Calculated properties

r2SCAN run on Mg8PdIn2 in Immm, orthorhombic finished: absorption of a small sphere in water (400 to 700 nm) = 8.9 μm²/μm³, absorption of a small sphere in water (700 to 1350 nm) = 3.5 μm²/μm³
r2SCAN run on TmPd2Ge in Pnma, orthorhombic finished: absorption of a small sphere in water (400 to 700 nm) = 16 μm²/μm³, absorption of a small sphere in water (700 to 1350 nm) = 4.9 μm²/μm³
r2SCAN run on Mn2Al3 in I4/mmm finished: absorption of a small sphere in water (400 to 700 nm) = 13 μm²/μm³, absorption of a small sphere in water (700 to 1350 nm) = 4.0 μm²/μm³
r2SCAN+rVV10 run on La6As2PS3 in C2/m, monoclinic finished: absorption of a small sphere in water (400 to 700 nm) = 9.3 μm²/μm³, absorption of a small sphere in water (700 to 1350 nm) = 24 μm²/μm³